aluminum arsenide, slab model of the (001) surface, thickness ≈ 8 Å, B substituted for the outermost Al by PW91 → N(E) within ~0.2 eV of EF 0.539 states/eV per atom
Ge1 Ni1 Pd1 Si1 [No. 31], (1 0 0) facet, film 6.8 angstroms in thickness by AM05 → N(E) within ~0.2 eV of EF 0.372 states/eV per atom
hcp Ag [P63/mmc], (10-10) surface, 9.9 Å film by r2SCAN (remark: doubtful) → N(E) within ~0.2 eV of EF 0.232 states/eV per atom
PtNiSi [F-43m], (110) surface, 7.7 Å film by PBEsol → N(E) within ~0.2 eV of EF 0.528 states/eV per atom
titanium diantimonide [No. 140] by r2SCAN → N(E) within ~0.2 eV of EF 0.274 states/eV per atom
Ta1 V2 W3 [No. 65], (0 1 0) facet, film 6.7 angstroms in thickness by LDA → N(E) within ~0.2 eV of EF 1.023 states/eV per atom
Ta1 W2 [No. 69], (0 0 1) facet, film 13.5 angstroms in thickness by LDA → N(E) within ~0.2 eV of EF 0.605 states/eV per atom
CaBe2Ge2 [P4/nmm], (100) surface, 10.1 Å film by PBE → N(E) within ~0.2 eV of EF 0.347 states/eV per atom
Al2 Ga1 [No. 12], (1 0 0) facet, film 21.1 angstroms in thickness by rSCAN (remark: doubtful) → N(E) within ~0.2 eV of EF 0.365 states/eV per atom
MnP-type NiSi [Pnma] by RPBE → N(E) within ~0.2 eV of EF 0.259 states/eV per atom
Ga1 Sb1 Ti1 [No. 43] by PBEsol → N(E) within ~0.2 eV of EF 0.389 states/eV per atom
Al4 Sr1, slab model of the (100) surface, thickness ≈ 11 Å, Sn substituted for the outermost Al by PBEsol → N(E) within ~0.2 eV of EF 0.460 states/eV per atom
Mo2 W3 [No. 69], (0 1 0) facet, film 6.8 angstroms in thickness by PBE → N(E) within ~0.2 eV of EF 0.920 states/eV per atom
Bi1 In2 Sb1 [No. 99], freestanding sheet, 4-layer by vdW-DF-cx (remark: doubtful) → N(E) within ~0.2 eV of EF 0.253 states/eV per atom
titanium monosilicide [No. 65], (0 1 0) facet, film 8.4 angstroms in thickness by WC → N(E) within ~0.2 eV of EF 0.899 states/eV per atom
Al6 Co1 Ir5 [No. 65], (0 1 0) facet, film 6.4 angstroms in thickness by PBE → N(E) within ~0.2 eV of EF 0.517 states/eV per atom, spin polarisation in the vicinity of the Fermi level -15.23 %, largest local magnetic moment (spin contribution) 0.824 μB
niobium monoboride, slab model of the (001) surface, thickness ≈ 8 Å by PBEsol (remark: doubtful) → N(E) within ~0.2 eV of EF 0.278 states/eV per atom
C1 Ta1 W1 [No. 156], (11-20) facet, film 6.1 angstroms in thickness by PBEsol → N(E) within ~0.2 eV of EF 0.726 states/eV per atom
Nb1 W1 [No. 65], (1 0 0) facet, film 6.4 angstroms in thickness by PBE → N(E) within ~0.2 eV of EF 1.806 states/eV per atom
B1 C1 Ti2 [No. 11], (1 0 0) facet, film 8.7 angstroms in thickness by PBE → N(E) within ~0.2 eV of EF 0.359 states/eV per atom
PtSn4 [Ccce] by r2SCAN → N(E) within ~0.2 eV of EF 0.310 states/eV per atom
Al6 Ni2 Ta1 Ti3 [No. 10], (1 0 0) facet, film 20.2 angstroms in thickness by PBE → N(E) within ~0.2 eV of EF 0.715 states/eV per atom
Cs1 K3 [No. 123] by PBE+D3(BJ) → N(E) within ~0.2 eV of EF 0.899 states/eV per atom
Ge2 Nb1 Si2 Ti1 [No. 5] by AM05 → N(E) within ~0.2 eV of EF 0.272 states/eV per atom
Bi1 Pd1 [No. 194], (10-10) facet, film 11.1 angstroms in thickness by PBE (remark: doubtful) → N(E) within ~0.2 eV of EF 0.642 states/eV per atom
tungsten mononitride [No. 186], (11-20) facet, film 5.8 angstroms in thickness by PBEsol (remark: doubtful) → N(E) within ~0.2 eV of EF 0.167 states/eV per atom
C2 Ta1 V1 [No. 123], (1 1 0) facet, film 4.4 angstroms in thickness by PBE → N(E) within ~0.2 eV of EF 0.501 states/eV per atom
Co1 Ni1 Si2 [No. 31] by r2SCAN → N(E) within ~0.2 eV of EF 0.310 states/eV per atom
Cu3 Ni1 [No. 221], (1 1 1) facet, film 6.1 angstroms in thickness by r2SCAN+rVV10 (remark: doubtful) → N(E) within ~0.2 eV of EF 0.453 states/eV per atom
Fe4Co [C2/m], (100) surface, 10.5 Å film by RPBE (remark: doubtful) → N(E) within ~0.2 eV of EF 1.913 states/eV per atom
Al1 C2 Zr1 [No. 123], (1 1 0) facet, film 9.1 angstroms in thickness by PBEsol → N(E) within ~0.2 eV of EF 0.608 states/eV per atom
FeSi-type PtGa, (0 0 1) facet, film 9.9 angstroms in thickness by r2SCAN → N(E) within ~0.2 eV of EF 0.321 states/eV per atom